We ran DFT-PBEsol on CaRuGe (P4/nmm, no. 129) and found that its volume is 20.2 Å^3/atom. When CrAsO₃ (P6₃mc, no. 186) is calculated with r2SCAN+U, the heat of formation is -1.79 eV/atom.